Calculated properties

MnO4Pr in #141 by r2SCAN+rVV10 => average volume per atom 14 Å3/atom
PZn12Zr12 in #216, no spin by r2SCAN => crystal density 7.01 g cm⁻³, cohesive energy per atom 3.95 eV atom⁻¹, density of states at the Fermi level 0.891 per eV per atom
Ag8Ge4Hg3OsS8Te8 in #5 by HSE06 => computed bandgap 0.0 eV
RbCd4As3 in R-3m, (10-17) surface by r2SCAN => γ_surf 0.4 J m-2
Lu2MgNi9 in #160, (11-20) surface plane by r2SCAN => vacuum work function 4.1 eV
RbPt2S3 in R-3m by HSE06 => computed minimum vertical gap between the valence and conduction bands 2.17 eV
Fe8Tc in #69 by r2SCAN => net magnetization 0.0 Bohr magnetons per atom
MnFeGa in P63/mmc, (11-24) surface by r2SCAN => vacuum work function 4.3 eV
GeTi2 in #62, (110) surface plane by r2SCAN => vacuum work function 3.9 eV
La5Al9 in R-3m by r2SCAN => crystal density 4.71 g cm⁻³, energy above the convex hull of competing phases 18 meV atom⁻¹, cohesive energy per atom 4.23 eV atom⁻¹, density of states at the Fermi level 0.67 per eV per atom
Cu2S2Se2SiZn in #1 by r2SCAN+rVV10 => net magnetization 0.0 Bohr magnetons per atom
Cl2F2K2Zn in #139 by r2SCAN+rVV10 => crystal density 3.14 g cm⁻³, energy above the convex hull of competing phases 6 meV atom⁻¹, cohesive energy per atom 3.59 eV atom⁻¹
Cu2SSiTe3Zn in #1 by HSE06 => computed minimum vertical gap between the valence and conduction bands 1.74 eV, crystal density 5.37 g cm⁻³, energy above the convex hull of competing phases 29 meV atom⁻¹
B2FeRhRu4Ti2 in #127, (311) surface plane by r2SCAN => γ_surf 2.8 J m-2
Mn4Co5Ga in P4/mmm by r2SCAN => net magnetization 0.0 Bohr magnetons per atom
monoclinic HO2Y by r2SCAN+rVV10 => E_form -2.9 eV atom⁻¹
CaO3Zr in #63 by HSE06 => computed bandgap 5.2 eV
Am2MnN3 in #71 by r2SCAN => E_form -1.1 eV atom⁻¹
ClHoO3Te in #62 by HSE06 (remark: 4f levels left out) => computed bandgap 5.2 eV
Co4NbZr in #216 by r2SCAN => net magnetization 0.9 Bohr magnetons per atom
HfPtGe in Pnma, (013) surface by r2SCAN => vacuum work function 4.4 eV
ThSc2Fe9 in R-3m by r2SCAN => crystal density 7.69 g cm⁻³, energy above the convex hull of competing phases 6 meV atom⁻¹, cohesive energy per atom 4.74 eV atom⁻¹, density of states at the Fermi level 0.54 per eV per atom
CdMg2S2Se in #36, Ag_Cd defect by the study of a defect (r2SCAN+rVV10, against HSE06's band edges, with one trapped carrier's self-interaction removed) => defect formation energy at mid-gap under the most favorable growth conditions 0.63 eV
Ge2SbTe4 in #12 by r2SCAN+rVV10 => bulk modulus B_0 40 GPa